According to HSE12s, tetragonal ordered SnS0.5Se0.5 in P-4m2 has a calculated band gap of 0.00 eV. According to r2SCAN, tetragonal Ga3Al2P2Sb3 in I-4m2 (remark: without LO-TO splitting) has a top optical phonon of 394 cm-1.